With HSE06, we obtain for the (001) surface of InP (P42/mnm) (10.4 Å film) a theoretical band gap of 1.43 eV. As measured, bulk InP (F-43m) has a band gap of 1.34 eV (298 K).